DFT results

Within DFT-r2SCAN, cubic Rb2KInF6 is found to have a NN In–F separation of 2.07 angstrom, a NN K–F separation of 2.49 angstrom and a NN Rb–F separation of 3.23 angstrom.
Within DFT-r2SCAN, 119Sn Mössbauer spectroscopy of Au8Sn2Ge (C2/m, #12) is found to have a Sn isomer shift relative to CaSnO3 or SnO2 of 2.27 mm/s, a quadrupole splitting (QS) at the Sn site of 0.29 mm/s, an EFG tensor eigenvalue Vzz for Sn of -3.50 ×10²¹ V/m² and an EFG asymmetry parameter η at the Sn site of 0.12.
Within DFT-HSE06, InGa2AlS6 (C2/c, #15) is found to have a calculated smallest valence-to-conduction band separation at the same k-point of 2.28 eV and a calculated band gap with SOC of 2.28 eV.
Within DFT-r2SCAN, NdHg (Pm-3m, #221) is found to have a Nd 5d PDOS per atom integrated over occupied states of 2.5, an EF-referenced center of mass of the occupied Nd 5d partial DOS of -1.66 eV, a Hg 5d PDOS per atom integrated over occupied states of 9.9 and an EF-referenced center of mass of the occupied Hg 5d partial DOS of -7.64 eV.
La2Ir4Ga3Sn (P-4m2, #115) was studied in DFT-r2SCAN, where its hyperbolic window width equals 0.00 eV and its average interband contribution to Im(ε) in the 800–2500 nm range equals 32.
Tl3CrSe4 (I-43m, #217) was studied in r²SCAN+rVV10, where its shear modulus equals 9.0 GPa, its modulus of elasticity equals 24.5 GPa, its Poisson coefficient equals 0.36, its ρ equals 7.24 g cm⁻³, its bulk modulus under hydrostatic loading equals 29.5 GPa and its universal anisotropy index A^U equals 1.1.
Within DFT-r2SCAN, Ba4SrSn5O15 (P4/mmm) is found to have an O 2p PDOS per atom integrated over occupied states of 5.2 and a band center ε_2p − E_VBM of occupied O states of -1.79 eV.
C6H4AgNO2 (P21/c) was studied in r²SCAN+rVV10, where its distance to the convex hull equals 268 meV/atom, its cohesive energy equals 5.17 eV/atom and its ρ equals 2.73 g cm⁻³.